- 4H-SiC in #186, substitutional magnesium on the silicon site paired with substitutional phosphorus on the carbon site (MgSi–PC), on the quasi-cubic site of C and the quasi-cubic site of Si, net spin 2 μB at charge +1 and 1 μB at charge 0: r2SCAN + one-dimensional multiphonon theory with HSE06 coupling (remark: the spin is unsure; such values missed their lab check badly, and real capture can be far faster) hole trapping cross-section at 300 K, direct multiphonon mechanism, trap charge 0 before capture 1.7e-14 cm²
- rhombohedral InSe, platinum interstitial (Pt_{i}), chemical potentials referenced to the elemental phases: HSE06 (remark: a lower state may be missing; a hybrid suits this metal reservoir poorly; not checked against measurements) formation energy with the Fermi level at midgap 0.24 eV, ground-state defect charge for EF − EV = Eg/2 0.00 e, ΔEf(q = 0) with the Fermi energy at the VBM 0.24 eV
- ordered In0.25Al0.75P in #215, substitutional antimony on the indium site (SbIn), ordered alloy: r2SCAN with HSE06 band edges zero-phonon line for electron capture in charge state +2 1.24 eV, lattice relaxation energy for electron capture by the +2 charge state 0.28 eV, average phonon energy for electron capture in charge state +2 40 meV, Huang–Rhys factor (lower bound) for electron capture in the +2 charge state 6.9, classical energy barrier to non-radiative electron capture by the defect in charge state +2 0.83 eV, FWHM at 300 K of the luminescence from electron capture by a centre of charge +2 0.31 eV
- gas-phase reaction Ga(iPr-amd) + H2O → Ga(OH) + HiPr-amd, iPr-amd: N,N'-diisopropylacetamidinato: ωB97M-V//PBE0-D3(BJ) (remark: not checked against measurements) Gibbs free energy change of the reaction at 298 K and 1 bar -17 kJ mol⁻¹, Gibbs free energy change of the reaction at 500 K and 1 bar -22 kJ mol⁻¹, Gibbs free energy change of the reaction at 700 K and 1 bar -28 kJ mol⁻¹